Simulation summary

Task: estimate the LDA on r2SCAN+rVV10 geometries result for a free-standing (101) slab of tetragonal (P42/nmc) ZrO2 with 6 cation layers (indexed on a 3.6 × 3.6 × 5.2 Å cell, bare, doped with 1 Ca for Zr and 1 O vacancy per 45 Å² cell, dopants in the outermost cation layer) (remark: the same calculation in r2SCAN+rVV10 missed its lab check; the doped film is only metastable with the dopants in the middle; includes a rearrangement of a face with the dopants in the middle).
Answer: ΔE_seg(Ca) relative to the middle of the film, < 0 if favorable -1.494 eV per Ca